Crystal	Symmetry	Method	Shear modulus [GPa]	Young's modulus [GPa]
ordered Ge0.75Si0.25O2	Cmmm, No. 65	DFT-PBEsol	148	370